| Compound | Space group | Case | Functional | Remark | Isotropic component of the aluminum-27 hyperfine interaction [MHz] | ²⁷Al anisotropic hyperfine constant b (A∥ = a + 2b) [MHz] |
|---|---|---|---|---|---|---|
| α-Al2O3 | R-3c | interstitial H, charge 0, spin 1/2, about S6 symmetry, nucleus: Al with 6 O at 1.85 to 1.97 Å, 5.51 Å from the atom with the most spin, mean of 6 alike | HSE06 | this charge is never the stable one; the isotropic part lacks core polarization | 1.21 | 0.14 |
| wurtzite AlN | P63mc | N on Al's site, charge -1, spin 1/2, about Cs symmetry, nucleus: Al with 4 N at 1.89 to 1.90 Å, 5.89 Å from the atom with the most spin, mean of 2 alike | r2SCAN on HSE06 geometries | the isotropic part lacks core polarization | 2.84 | 0.26 |